compound & symmetry & case & theory & remark & DOS near E$_F$ (about ±0.4 eV) [states/eV per atom] \\
\hline
Co2ZrSi2 & I4/mmm & Ga substituting for Zr, 1 in 5 & GGA-PBEsol & - & 0.590 \\
Sb2 Sn1 Zr5 & C2/c, #15 & neutral Zr vacancy ($\mathrm{V_{Zr}}$) (site 1 of 3), supercell of 32 atoms & HISS & - & 0.500 \\
Al1 O4 W1 & Cmmm, #65 & substitutional Lu impurity at the W site ($\mathrm{Lu_{W}}$), 1-in-4 replacement & SCAN & doubtful: the average over energy may be far from the value at the Fermi level itself, and can even change the other way & 0.123 \\
Hf3 N8 Ti1 Zr3 & R-3m, #166 & - & HSE & doubtful & 0.157 \\